ThOs₂B₂ in Fddd, orthorhombic was studied in r²SCAN, where its mean atomic volume equals 15.2 Å3/atom.
Within r²SCAN, Na3RhF7 in Cm is found to have a mean atomic volume of 13.4 Å3/atom.
TlPuVO₆ in C2, monoclinic was studied in r²SCAN, where its mean atomic volume equals 18.3 Å3/atom.
Within r²SCAN, La₃AlGe in C2/m, monoclinic is found to have a mean atomic volume of 30.5 Å3/atom.
VCr2Rh9 in P4/mmm was studied in r²SCAN, where its mean atomic volume equals 13.6 Å3/atom.
Within r2SCAN+rVV10, MnAt₂ in P3̄m1, trigonal is found to have a mean atomic volume of 36.2 Å3/atom.
Within r²SCAN, YSc3Fe8 in R3m is found to have a mean atomic volume of 15.1 Å3/atom.
RhPt₆Au in P4/mmm, tetragonal was studied in r²SCAN, where its mean atomic volume equals 15.4 Å3/atom.